Al2TaSe4 (P-3m1, No. 164) by r2SCAN+rVV10 => E_exf per unit area 16.9 meV Å⁻²
MoTc2Al (Fm-3m, No. 225) by r²SCAN => magnetic moment 0.00 μ_B/atom